When the band of the Si-O stretch of OH bonded to Si (mixed with the motion of the slab's own bonds; 2 modes per cell) at the reacting site after the step Hf-O-H* + SiCl4 → Hf-O-SiCl3* + HCl (earlier: HfCl4 binds at O-H and loses Cl as HCl, then H2O replaces the grafted group's Cl with OH, releasing HCl (three times)) on (101) surface of α-cristobalite SiO2 with 4.9 Q³ silanols/nm² (A_cell = 1.6 nm²) is calculated with DFT (PBEsol) (remark: the product may have lower forms), the average length of the stretching bonds is 1.623 angstrom.
We ran r2SCAN+rVV10 on the band of the Si-H stretch of SiH bonded to three Si (mixed with the Ge-H stretch of GeH3 bonded to Si; 2 modes per cell) at the reacting site before the step GeH3* → GeH* + H2(g) (at two bonded surface atoms (Si-GeH3 and Si-H)) on H-terminated Si(110) (apart from the reaction site) (A_cell = 1.3 nm²) and found that its average length of the stretching bonds is 1.492 angstrom, its longitudinal interatomic force constant (Cartesian IFC) of the bond is 16.0 eV/Å² and its weight of the assigned motion in the band is 75 %.
We ran DFT (PBEsol) on the band of the symmetric Si-H stretch of SiH3 bonded to Si (2 modes per cell) at the reacting site after the step Si2H6(g) → SiH3* + SiH3* (at the two atoms of one dimer (bare Si and bare Si)) on otherwise H-covered Si0.25Ge0.75(001)-2×1 (2.5 nm² cell) (remark: the product may have lower forms) and found that its average length of the stretching bonds is 1.501 angstrom.
We ran r2SCAN+rVV10 on the band of the symmetric Ti-O stretch of O bonded to three Ti (mixed with the motion of the slab's own bonds; the 3rd highest in wavenumber of 3 such; 2 modes per cell) on TiN(111), with a full layer of O in the places of the next N (0.9 nm² cell) (remark: an idealized termination) and found that its average length of the stretching bonds is 1.957 angstrom and its longitudinal interatomic force constant (Cartesian IFC) of the bond is 3.6 eV/Å².
We ran DFT (PBEsol) on the band of the O-H stretch of weakly hydrogen-bonded OH bonded to two Zr (one mode per cell) at the reacting site after the step O-H* + MoO2Cl2 → O-MoO2Cl* + HCl on ZrO2(-111) (monoclinic, hydroxylated, 4.5 bridging OH/nm²) (A_cell = 1.3 nm²) (remark: the product may have lower forms) and found that its average length of the stretching bonds is 0.982 angstrom.
When the band of the In-F stretch of F bonded to In (one mode per cell) on fluorinated bixbyite In2O3(111), with 10.1 F per nm² (A_cell = 1.8 nm²) is calculated with r2SCAN+rVV10 (remark: one of several forms of this termination), the average length of the stretching bonds is 1.968 angstrom.
When the band of the antisymmetric Mo-O stretch of O bonded to Mo and Zn (one mode per cell) at the reacting site after the step O-H* + MoO2Cl2 → O-MoO2Cl* + HCl on hydroxyl-covered wurtzite-type ZnO(0001) with 5.6 bridged OH groups per nm² (A_cell = 1.1 nm²) is calculated with DFT (PBEsol) (remark: the slab has an unscreened polarization field; the product may have lower forms), the average length of the stretching bonds is 1.787 angstrom.
We ran DFT (PBEsol) on the band of the O-H stretch of hydrogen-bonded OH bonded to two Al (the higher in wavenumber of 2 such; 2 modes per cell) at the reacting site after the step O-H* + O-MoF5* → (O)2MoF4* + HF (earlier: MoF6 binds at O-H and loses F as HF) on hydroxylated α-Al2O3(0001) (15.3 bridging OH/nm²) (A_cell = 1.4 nm²) (remark: the product may have lower forms) and found that its average length of the stretching bonds is 0.984 angstrom.
We ran rev-vdW-DF2 on the band of the Ge-H stretch of GeH bonded to three Si (one mode per cell) on Si0.5Ge0.5(100), with OH on each dimer's Si and H on its Ge, on alternate sides of the row (1.2 nm² cell) (remark: one random arrangement of the alloy) and found that its average length of the stretching bonds is 1.558 angstrom.
When the band of the Ti-F stretch of F bonded to Ti (6 modes per cell) on fluorinated anatase TiO2(001), with 4.7 terminal F per nm² (A_cell = 1.3 nm²) is calculated with rev-vdW-DF2 (remark: the real surface's full reconstruction is left out), the average length of the stretching bonds is 1.752 angstrom.
When the band of the symmetric Ru-N stretch of NH bonded to N and two Ru (mixed with the skeletal bend at NH bonded to N and two Ru; skeletal bend at Ru bonded to N and 9 Ru; one mode per cell) at the reacting site after the step N2H4 → NHNH2* + H* (N2H4 dissociates at a bond to H) on Ru(0001) with no preadsorbed species (A_cell = 1.0 nm²) is calculated with DFT (PBEsol) (remark: the product may have lower forms), the average length of the stretching bonds is 2.098 angstrom.
We ran rev-vdW-DF2 on the band of the antisymmetric N-H stretch of NH2 bonded to two Hf (4 modes per cell) on aminated monoclinic HfO2(001), with 3.8 bridging NH2 and 3.8 bridging OH per nm² (A_cell = 1.1 nm²) and found that its average length of the stretching bonds is 1.023 angstrom.
We ran rev-vdW-DF2 on the band of the antisymmetric N-H stretch of weakly hydrogen-bonded NH2 bonded to Si (2 modes per cell) at the reacting site after the step N-MoF5* + N2H4 → N-MoF4(NHNH2)* + HF (earlier: MoF6 binds at N-H and loses F as HF; one surface proton had also moved) on β-Si3N4(0001) with 6.0 NH2/nm² and 6.0 NH/nm² (A_cell = 1.5 nm²) (remark: the product may have lower forms) and found that its average length of the stretching bonds is 1.021 angstrom.
When the band of the Ge-H stretch of GeH bonded to three Ge (2 modes per cell) at the reacting site before the step SiH3* → SiH* + H2(g) (at two bonded surface atoms (Ge-SiH3 and Ge-H)) on H-terminated Ge(110) (apart from the reaction site) (A_cell = 1.4 nm²) is calculated with r2SCAN+rVV10, the average length of the stretching bonds is 1.542 angstrom and the longitudinal interatomic force constant (Cartesian IFC) of the bond is 14.8 eV/Å².
We ran rev-vdW-DF2 on the band of the Al-N stretch of NH bonded to Al and Hf (mixed with the motion of the slab's own bonds; one mode per cell) at the reacting site after the step N-H* + Hf(NMe2)4 → N-Hf(NMe2)3* + HNMe2 on (NH2 + H)/AlN(10-10) at full coverage (one NH2 atop each surface Al, one H atop each surface N) (A_cell = 0.9 nm²) (remark: the product may have lower forms) and found that its average length of the stretching bonds is 1.824 angstrom.